DFT results

SG4 run on Hf2Ni3Cu4 (001) surface in C2/m, No. 12, 12.0 Å thick film finished: work function Φ = 4.7 eV
DFT-LDA run on La2YNi2B2N3 in I4/mmm, (100) surface, 5.5 Å film finished: work function Φ = 3.1 eV
HSE06 hybrid DFT run on UPS (100) surface in P4/nmm, No. 129, 14.8 Å thick film (remark: doubtful) finished: work function Φ = 3.7 eV
DFT (PBEsol) run on YFe2GeP (100) surface in I4mm, No. 107, 3.9 Å thick film finished: work function Φ = 4.2 eV
DFT (PBEsol) run on TiPd3Zn2 in P4/mmm, (101) surface, 11.0 Å film finished: work function Φ = 4.4 eV
MS-B86bl run on RuSn2 (100) surface in I4/mcm, No. 140, 15.9 Å thick film finished: work function Φ = 4.2 eV
SG4 run on Sr2PdIn2Sn4 (101) surface in I4/mmm, No. 139, 22.7 Å thick film finished: work function Φ = 3.7 eV
r2SCAN meta-GGA run on Co2Pt2Ni5 (001) surface in C2/m, No. 12, 10.8 Å thick film finished: work function Φ = 5.0 eV